Calculated properties

With transition-state theory on rev-vdW-DF2//r2SCAN+rVV10, we obtain for bis(tert-butylimido)bis(dimethylamido)molybdenum adsorbed on a full inhibitor layer of trimethoxy(propyl)silane (bound by Si(nPr)(OMe)3 → SiC5H13O2* + CH2O* + ½ H2; 2.0 per nm²) on bare W(110) surface (lateral cell area: 1.48 nm²) (remark: not checked against measurements; with estimated vibrations) a lg(k_des/s⁻¹), molecular desorption, T = 150 °C of 12.0.
With rev-vdW-DF2, we obtain for the reaction RhCp(CO)2* → RhCp(CO)* + CO* on Rh(111) precovered with 10.2 O per nm² (simulation cell of 1.57 nm² in the surface plane) (remark: this method missed its lab check on clean surfaces' barriers) an activation energy from the adsorbed reactant of 0.28 eV, an apparent activation barrier, referenced to the gas-phase reactant of -2.01 eV and a transition-state energy relative to that on the clean surface, both referenced to the gas phase of 1.11 eV.
With B3LYP-D4/C-PCM with no outer waters, we obtain for [Ni(NCS)(H2O)5]⁺ in aqueous solution (octahedral, triplet, ligand bound by 1 N; ligand, in any protonation state: thiocyanate) a highest ν_harm of 3825 1/cm.
With HSE06 on r2SCAN geometries, we obtain for an O atom (bonded to 2 In and 2 Zn; 3.44 Å from the defect) at interstitial H (charge +1; as a hydroxyl; nearest metals In at 2.6 Å, In at 2.7 Å, Zn at 2.8 Å, Zn at 3.0 Å and In at 3.1 Å) in low-density a-InGaZnO4 (ρ = 5.53 g/cm³) (remark: such values missed their lab check; a learned potential made the glass; the sign means little, as η is near 1) an electric quadrupole coupling constant C_Q of the O-17 nucleus of -2.11 MHz.
Calculations on a lone Rh atom on free-standing graphene with a six-atom hole made by deleting a single ring with RPBE on r2SCAN+rVV10 geometries (remark: the same calculation in r2SCAN+rVV10 missed its lab check) yield an Eb at the lowest-energy site, relative to the free atom (positive = bound) of 7.08 eV and a ΔE_min (ref. adatom on pristine sheet) of -6.17 eV.
With ωB97M-V/SMD//B3LYP-D4 with no outer waters, we obtain for Zn(C2H7NO)(H2O)4²⁺ (aq) (octahedral, singlet, ligand bound by 1 alcohol OH and 1 amine N, protonated at coordinated alcohol O; ligand, in any protonation state: ethanolamine) an energy of the highest occupied molecular orbital of -10.815 eV, a LUMO energy level (E_LUMO, potentially a diffuse state) of 0.372 eV, a continuum solvation energy of -858.6 kJ/mol and a molecular dipole moment referenced to the center of mass of 5.80 D.
Calculations on a C atom (in a molecule with no bond to the surface; bonded to 3 H and C) of intact adsorbed RuCpEt(CO)2 on amorphous SiO2 with 4.1 OH per nm² (coverage 0.69 per nm²) with PBEsol ΔSCF on r2SCAN+rVV10 geometries (remark: not checked against measurements; one small patch, and a learned potential made the glass; the surface is metastable, as it has a lower form) yield a core-level C 1s binding-energy shift (relative to C bonded to 3 H and C in gaseous RuCpEt(CO)2) of -0.45 eV.
Calculations on the reaction Si2H6(g) → SiH3* + SiH3* (dissociative adsorption; SiH3 goes to the Sb atom and SiH3 to the Si atom) at the two atoms of one dimer (bare Si and bare Sb) on otherwise H-covered Si(001)-2×1 (2.36 nm² cell) with RPBE//r2SCAN+rVV10 (remark: not checked against measurements; other bonds change too; the surface rearranged as it relaxed) yield an energy of the product relative to the separated reactants of 0.25 eV.
With ωB97M-V//ωB97X-D3(BJ), we obtain for the gas-phase dissociative ionization e⁻ + GaMe(NMe2) → GaMe⁺ + NMe2 + 2 e⁻ (remark: not checked against measurements) an Eth (thermochemical, 0 K) of 9.28 eV.
Calculations on the reaction MoO2Cl2 → MoO2Cl* + Cl* on bare Cu(111) surface (lateral cell area: 0.88 nm²) with optB88-vdW//r2SCAN+rVV10 (remark: r2SCAN+rVV10 missed its lab check on barriers) yield an activation barrier from the adsorbed state of 0.13 eV and an energy of the transition state with respect to the separated reactants of -0.80 eV.
With rev-vdW-DF2, we obtain for conversion of the ring species cyclo[C(CHCH2)CHCHCHCH]* to cyclo[C(CHCH)CHCHCHCH]* with release of H* onto Ir(111) a length of the breaking C-H bond in the transition state of 1.47 Å, a rigid-slab imaginary frequency at the first-order saddle point, given as a positive number of 790 1/cm, a net atomic Bader charges summed over the adsorbate in the transition state of -0.27 e and a zero-point energy correction to the forward activation energy of -0.14 eV.
With HISS, we obtain for N on O's site in amorphous Ga-Zn oxide (Ga:Zn = 5:1) (at an O site originally bonded to Ga at 1.84 Å, Ga at 1.86 Å, Zn at 2.03 Å) (remark: a learned potential made the glass; not checked against measurements, and a related check on crystals missed; one site in one model) an energy change on filling the oxygen vacancy from ½N2 (charge 0 before and -1 after, Fermi level at the conduction band edge, negative if favourable) of -1.30 eV and an energy change on filling the oxygen vacancy from ½N2 (charge +2 before and -1 after, Fermi level at the conduction band edge, negative if favourable) of -3.80 eV.